Computed values

Si2GeSn (P-4m2), -1% isotropic strain within the (110) plane; PET-MAD-S 1.6 (machine-learned potential) (remark: without LO-TO splitting); highest Γ-point phonon frequency: 380 cm-1
TiTaCoAl5 (P4/mmm); RPBE; calculated bandgap energy: 0.00 eV
AlB3N4 (R3m), 4.5 GPa; LAK; calculated bandgap energy: 3.84 eV
Ti2W3Cu (C2); DFT (PBEsol); unit cell dimension a: 5.143 Å; unit-cell edge length b: 8.061 Å; lattice constant c: 4.989 Å; mass density: 12.87 g/cc; ⟨dNN⟩: 2.625 Å; ∠(a, c) of the conventional cell: 117.6 degrees
Ni3Ag3GaBi (Pmm2), 10 GPa; PET-OMat-S (machine-learned potential); volume per atom: 14.9 Å³/atom
NbVMn (Imma); r2SCAN meta-GGA (remark: doubtful); D(E) averaged from about 0.2 eV below to about 0.2 eV above EF: 0.725 states/eV per atom; spin polarization ratio near the Fermi energy: 34.90 %; largest atomic spin magnetic moment: 2.123 μ_B
LuScO3 (I4/mcm); HSE06 hybrid DFT; calculated bandgap energy: 4.24 eV
Ga7N2P5 (R3m), +1% isotropic strain within the (0001) plane; PET-OMat-S (machine-learned potential); E_strain: 2.046 meV atom⁻¹; mean in-plane stress σ∥ (positive = tensile): 1.788 GPa
CsCdI2Br (Pmmm), +1.2% uniaxial strain along [010]; PET-MAD-S 1.6 (machine-learned potential); volume per atom: 39.1 Å³/atom
Li3NbO8 (I-42m); DFT-LDA; electron effective mass m*: 0.87 mₑ
TiFe (Pm-3m); DFT (PBEsol) (remark: without LO-TO splitting); highest Γ-point phonon frequency: 252 cm-1
AuBi (P4/mmm); DFT (PBE); D(E) averaged from about 0.4 eV below to about 0.4 eV above EF: 0.417 states/eV per atom